DFT results

crystal & case & theory & remark & result \\
\hline
hydroxylated ($\bar{1}$11) surface of monoclinic ZrO$_{2}$, with 4.5 bridging OH groups per nm² & reaction O-H* + MoO2Cl2 → O-MoO2Cl* + HCl at a full inhibitor layer of butanethiol (bound by BuSH + OH* → C4H9S* + H2O; 3.0 per nm²), less one molecule per cell,, 1.33 nm² cell, gas at 10 Pa & transition-state theory on r²SCAN+rVV10 & not checked against measurements; from a constrained structure, not a true saddle; the products lie above the transition state; the separated products may be too high; with estimated vibrations & log10 of the net rate per site in s⁻¹, ignoring competing reactions (250 °C) -1.3; log10 of the net rate per site in s⁻¹, ignoring competing reactions (400 °C) 2.3; log10 of the net rate per site in s⁻¹, ignoring competing reactions (550 °C) 3.7 \\
bare W(110) & reaction [C4H10O3P]H* + Hf(OtBu)4 → [C4H10O3P]Hf(OtBu)3* + tBuOH (Hf(OtBu)4 = tetrakis(tert-butoxo)hafnium) at a full inhibitor layer of butylphosphonic acid (bound by BuPO3H2 → PC4H10O3* + ½ H2; 5.4 per nm²), less one molecule per cell,, 1.48 nm² cell, gas at 10 Pa & transition-state theory on rev-vdW-DF2//r²SCAN+rVV10 & not checked against measurements; a higher saddle may lie on the way; a product has no bond to the surface, and might desorb; an inhibitor lifts off the surface, over an unknown barrier; an unconfirmed saddle; the reference layer relaxed to a lower form; with estimated vibrations & log10 of the net rate per site in s⁻¹, ignoring competing reactions (150 °C) -11.1; log10 of the net rate per site in s⁻¹, ignoring competing reactions (250 °C) -10.4; log10 of the net rate per site in s⁻¹, ignoring competing reactions (350 °C) -9.9 \\
amorphous HfO$_{2}$ with 6.7 OH per 100 Å² of surface & reaction O-H* + ZrCl4 → O-ZrCl3* + HCl, 1.19 nm² cell, gas at 10 Pa & transition-state theory on rev-vdW-DF2//r²SCAN+rVV10 & this method missed its lab check on sticking probabilities; includes a surface proton's move; one patch of a glass that a learned potential made; with estimated vibrations & log10 of the net rate per site in s⁻¹, ignoring competing reactions (150 °C) 3.2; log10 of the net rate per site in s⁻¹, ignoring competing reactions (250 °C) 4.1; log10 of the net rate per site in s⁻¹, ignoring competing reactions (350 °C) 4.1; log10 of the net rate per site in s⁻¹, ignoring competing reactions (450 °C) 4.1 \\
amorphous SiO$_{2}$ with 4.1 OH per 100 Å² of surface & reaction MoF6 → MoF5* + F* at a full inhibitor layer of trimethoxy(propyl)silane (bound by Si(nPr)(OMe)3 + H* → SiC5H13O2* + CH4O; 2.8 per nm²), 1.45 nm² cell, gas at 10 Pa & transition-state theory on rev-vdW-DF2//r²SCAN+rVV10 & not checked against measurements; an inhibitor lifts off the surface, over an unknown barrier; an unconfirmed saddle; includes a rearrangement of the surface; one patch of a glass that a learned potential made; the product can fall back, so it assumes a further step that takes 1 s; the slab has a lower form; with estimated vibrations & log10 of the net rate per site in s⁻¹, ignoring competing reactions (250 °C) -16.9; log10 of the net rate per site in s⁻¹, ignoring competing reactions (400 °C) -15.9; log10 of the net rate per site in s⁻¹, ignoring competing reactions (550 °C) -15.2 \\
bare Ru(0001) & reaction Ru(tmm)(CO)3 → Ru(tmm)(CO)2* + CO* (Ru(tmm)(CO)3 = tricarbonyl(trimethylenemethane)ruthenium) at a full inhibitor layer of butylphosphonic acid (bound by BuPO3H2 → PC4H10O3* + ½ H2; 5.7 per nm²), less one molecule per cell,, 1.57 nm² cell, gas at 10 Pa & transition-state theory on r²SCAN+rVV10 & not checked against measurements; from a constrained structure, not a true saddle; the final products' energy is unknown; the inhibitors move aside, over an unknown barrier; the reference layer relaxed to a lower form; with estimated vibrations & log10 of the net rate per site in s⁻¹, ignoring competing reactions (150 °C) -34.8; log10 of the net rate per site in s⁻¹, ignoring competing reactions (250 °C) -28.4; log10 of the net rate per site in s⁻¹, ignoring competing reactions (350 °C) -24.0 \\
amorphous Al$_{2}$O$_{3}$ with 7.2 OH per 100 Å² of surface & reaction HfCp2Cl2 → Hf(C5H5)2Cl* + Cl* (HfCp2Cl2 = dichlorobis(cyclopentadienyl)hafnium), 1.11 nm² cell, gas at 10 Pa & transition-state theory on rev-vdW-DF2//r²SCAN+rVV10 & this method missed its lab check on sticking probabilities; one patch of a glass that a learned potential made; the product can fall back, so it assumes a further step that takes 1 s; the product isn't quite the equation's; the slab has a lower form & log10 of the net rate per site in s⁻¹, ignoring competing reactions (150 °C) -1.0; log10 of the net rate per site in s⁻¹, ignoring competing reactions (250 °C) -3.6; log10 of the net rate per site in s⁻¹, ignoring competing reactions (350 °C) -5.3; log10 of the net rate per site in s⁻¹, ignoring competing reactions (450 °C) -6.6 \\
bare Mo(110) & reaction Mo(CO)6 → Mo(CO)5* + CO* at a full inhibitor layer of (dimethylamino)trimethylsilane (bound by SiMe3(NMe2) → SiC5H14N* + ½ H2; 2.0 per nm²), 1.54 nm² cell, gas at 10 Pa & transition-state theory on rev-vdW-DF2//r²SCAN+rVV10 & not checked against measurements; from a constrained structure, not a true saddle; its electronic state is in doubt; the inhibitors move aside, over an unknown barrier; the rate leaves out the wait in a deeper state, so may be far too fast; the top may be a constrained point on the way into the layer; with estimated vibrations & log10 of the net rate per site in s⁻¹, ignoring competing reactions (150 °C) -8.5; log10 of the net rate per site in s⁻¹, ignoring competing reactions (250 °C) -7.3; log10 of the net rate per site in s⁻¹, ignoring competing reactions (350 °C) -6.3 \\
amorphous Ta$_{2}$O$_{5}$ with 4.7 OH per 100 Å² of surface & reaction [C6H5N]H* + HfCl4 → [C6H5N]HfCl3* + HCl at a full inhibitor layer of aniline (bound by aniline + OH* → C6H6N* + H2O; 3.9 per nm²), 1.27 nm² cell, gas at 10 Pa & transition-state theory on HSE06-D3(BJ)//r²SCAN+rVV10 & not checked against measurements; one patch of a glass that a learned potential made; the slab has a lower form; with estimated vibrations & log10 of the net rate per site in s⁻¹, ignoring competing reactions (150 °C) -15.4; log10 of the net rate per site in s⁻¹, ignoring competing reactions (250 °C) -12.6; log10 of the net rate per site in s⁻¹, ignoring competing reactions (350 °C) -10.6 \\